At the r2SCAN level, IrNi₆Pt in No. 123 shows a total magnetic moment per atom of 0.78 Bohr magnetons per atom. According to r2SCAN, AsNi₈Si₂ in No. 12 has an interband contribution to ε_2 at 3 eV of 9.6 and an interband contribution to ε_2 at 5 eV of 8.1. According to r2SCAN, Ta4AuC2As in P-6m2 has an electronic density of states N(E_F) with SO coupling of 0.28 per eV per atom. At the r2SCAN level, B₂Co₄Ta in No. 65 shows an enthalpy of formation of -0.27 eV per atom. At the r2SCAN level, PdSTe in No. 12 shows a Pd 4d partial density of states at the Fermi level per eV per Pd atom of 0.29, a Te 5s partial density of states at the Fermi level per eV per Te atom of 0.022, a Te 5p partial density of states at the Fermi level per eV per Te atom of 0.46 and a S 3p partial density of states at the Fermi level per eV per S atom of 0.13. According to r2SCAN+rVV10, AgCsO in No. 139 has an average net Bader charge per Cs atom of 0.80 e, an average net Bader charge per Ag atom of 0.34 e and an average net Bader charge per O atom of -1.14 e. At the r2SCAN+rVV10 level, Cl₆IrPb in No. 2 shows an EFG tensor eigenvalue V_zz for Pb of 4.69 ×10²¹ V/m² and a Pb quadrupolar asymmetry parameter η_Q of 0.98. At the r2SCAN+rVV10 level, Cl₂Cu₂IK in No. 11 shows a m_h* along c of 4.3 m0, a m_h* (∥ b) of 8.5 m0 and a m_h* normal to the bc plane of 28 m0. According to r2SCAN, AlGe₃Sr₄ in No. 25 has a ħω_p (intraband, unscreened) of 2.18 eV, a smallest principal value of unscreened ħω_p of 0.50 eV, a lowest plasmon energy ħω_pl of 11.74 eV, a solar energy absorption of an opaque layer of 60 %, a T_vis of a 10 nm film of 31 % and a width of the energy range where the principal components of Re ε differ in sign of 0.33 eV. At the r2SCAN level, Sn₆TmV₆ in No. 191 shows a CIELAB lightness L* of 73, an a* value of 2, a b* value of 3 and a chroma in the CIE L*a*b* colour space of 3. At the r2SCAN+U shifted to the HSE06 gap level, Cr₂Fe₃MnO₂₄P₆ in No. 1 shows a 589 nm refractive index for polarization 41° off the c-axis of 1.84, a n(589 nm) at 53° from the b axis of 1.86 and a refractive index n at 22° from [100] (λ = 589 nm) of 1.88. At the r2SCAN level, Sr2YZrO6 in P21/c shows an elastic stiffness C44 of 61.1 GPa, an elastic stiffness C55 of 52.0 GPa, an elastic stiffness C66 of 63.7 GPa, an elastic stiffness C15 of -0.8 GPa, an elastic stiffness C25 of 7.3 GPa and an elastic stiffness C35 of -6.9 GPa. At the r2SCAN + spin-orbit coupling level, AgLaSe₃Sn in No. 63 shows a valence-band spin-splitting energy of 0.00 meV, a valence-band spin-splitting constant of 0.00 eV Å, a spin-splitting energy ΔE (CB) of 0.00 meV and a conduction band spin splitting parameter α_c of 0.00 eV Å. According to r2SCAN, Pr2Fe17N3 in R-3m has a mean Bader basin volume V_Bader of Pr of 18.3 Å^3, a mean Bader basin volume V_Bader of Fe of 12.8 Å^3 and a mean Bader basin volume V_Bader of N of 10.1 Å^3. At the r2SCAN level, AgCaLa in No. 189 shows an average net Bader charge per Ca atom of 1.19 e, an average net Bader charge per La atom of 0.73 e and an average net Bader charge per Ag atom of -1.92 e. According to r2SCAN, Ag₅FSe₂ in No. 8 has a R(450 nm) of 31 %, a R(550 nm) of 33 %, a R(633 nm) of 34 % and a R(650 nm) of 34 %.